Calculated properties

According to rev-vdW-DF2, BF2(a) → BF(a) + F(a) on the Ru(0001) facet has a F–B distance in the transition state, breaking bond of 2.12 Å, a ν_imag of the transition state (magnitude, slab frozen) of 262 1/cm, a q_Bader(ads) at the TS of -0.47 e and a ZPE difference between transition state and initial state of -0.05 eV.